{"formula": "CsW3Br3Cl4", "sg": "No. 163", "xc": "r²SCAN+U+rVV10", "EFG V_zz (W) [×10²¹ V/m²]": -34.2, "tungsten electric field gradient (EFG) asymmetry parameter": 0.09, "EFG V_zz (Br) [×10²¹ V/m²]": 20.8, "bromine electric field gradient (EFG) asymmetry parameter": 0.22, "modulus of the bromine nuclear quadrupole coupling e²Qq/h [MHz]": 155, "highest-frequency Br NQR line [MHz]": 78.2}
{"formula": "BaSnP2Se8", "sg": "No. 147", "xc": "r²SCAN+rVV10", "EFG V_zz (Ba) [×10²¹ V/m²]": 1.00, "barium electric field gradient (EFG) asymmetry parameter": 0.00, "modulus of the barium nuclear quadrupole coupling e²Qq/h [MHz]": 5.69, "highest-frequency Ba NQR line [MHz]": 2.84, "EFG V_zz (Sn) [×10²¹ V/m²]": -0.52, "tin electric field gradient (EFG) asymmetry parameter": 0.00}